Calculated properties

ZrSnSe4 in C2/m, isolated sheet, N = 2 layers by DFT (LDA) -> workfunction 6.10 eV
1T-SiTe2, Pb-for-Si substitution, 1 out of 9 by MS-B86bl (remark: doubtful: it includes the strain energy of another functional's geometry) -> ΔE_sub 0.00 eV
WVO4(100) surface in Pmn2_1, 4.2 Å thick layer by DFT-PBEsol -> theoretical band gap E_g 0.00 eV
1T-PtSe2 in P-3m1 by HSE06+D3(BJ) -> electronic density of states near the Fermi level (within about 0.4 eV) 0.154 states/eV per atom
Bi2Sb4Se4Te5 in Cm by PET-OMAD-S+D3(BJ) (machine-learned potential) -> mean atomic volume 28.1 Å3/atom
W6CoNi3Al6 in P-6 by DFT-PBEsol (remark: doubtful: the cell and its end members may not have kept one structure) -> energy of mixing ΔE_mix (reference states: W3Co2Al3 and W3Ni2Al3, both in space group P-62m) 1.488 meV/atom
Ti2Al5 in P-1 by DFT (r2SCAN) -> electronic density of states near the Fermi level (within about 0.4 eV) 0.551 states/eV per atom
Sr2AgAl(010) surface in P2_1/m, 11.6 Å thick layer by DFT (r2SCAN) -> electronic density of states near the Fermi level (within about 0.2 eV) 0.635 states/eV per atom
Bi2Sb2Se3Te3 in C2/m, neutral Bi antisite on the Se site (6-fold site), pure-element reservoirs, 30-atom supercell by rMS-RPBEl (remark: doubtful: it includes the strain energy of another functional's geometry) -> energy of formation 1.46 eV
Ga3As2Sb in P21 by DFT-PBEsol -> unit-cell parameter a 4.094 Å, lattice parameter b 6.759 Å, c 10.84 Å
HfTiGe in P-62m by DFT-PBEsol -> electronic density of states near the Fermi level (within about 0.4 eV) 0.622 states/eV per atom
Cs2Li2TiSe4 in C222 by DFT-PBEsol -> hole effective mass (harmonic mean over directions) 0.940 m0, median of the optical transition energies 5.304 eV
FeCoPt6Cu8 in P-1 by DFT (r2SCAN) -> mean atomic volume 13.2 Å3/atom
Ba2Zn6Sn3 in P31m, neutral native Zn interstitial, pure-element reservoirs, 33-atom supercell by DFT (r2SCAN) -> energy of formation 0.20 eV
LaThPt4Si4 in C2/m, Al substituting for Si (site 2 of 2), 1 in 12 by PET-OMat-S (machine-learned potential) -> ΔE_sub 0.01 eV
W3Mo2S6Se4 in Cm, isolated sheet, N = 2 layers by rev-vdW-DF2 -> E_vac − E_VBM 5.42 eV
MgY2ScC in P4/mmm, neutral Y vacancy, 30-atom cell, from the pure elements by DFT (r2SCAN) -> energy of formation 3.75 eV
YAlGeO5 in Pbam by DFT (r2SCAN) -> formation energy from the elements -3.02 eV per atom
HgFeC4N4S4 in I-4, Br-for-S substitution, 1 out of 8 by DFT-PBEsol -> ΔE_sub 1.11 eV
In6NP2As3 in P1, Sn-for-As substitution (site 1 of 3), 1 out of 12 by PET-OMAD-S (machine-learned potential) -> ΔE_sub 1.58 eV
MoCo2Ni in I-4m2, vanadium-for-Mo substitution, 1 out of 9 by PBEsol+DMFT -> maximum dynamically screened moment of a d shell in the paramagnetic state 0.443 Bohr magnetons, largest instantaneous d-shell magnetic moment 1.867 Bohr magnetons
PbBi2O6 in P-31m by hybrid DFT (HSE06) -> mean atomic volume 16.1 Å3/atom
CsNiC2N2Br in I4/mmm, neutral N-site vacancy, pure-element reservoirs, 28-atom supercell by PET-OMat-S (machine-learned potential) -> energy of formation 4.84 eV
ScBiS2(010) surface in C2/c, 5.5 Å thick layer by hybrid DFT (HSE06) -> E_vac − E_VBM 4.77 eV